Simulation summary

## Cd4Mg3ZnS2Te6 (space group Cm)
BEEF-vdW results
remark: doubtful: it includes the strain energy of another functional's geometry
energy relative to the composition-weighted average of Cd$_{2}$Zn$_{2}$STe$_{3}$ and Cd$_{2}$Mg$_{2}$STe$_{3}$ in their P3m1 forms: -19.92 meV/atom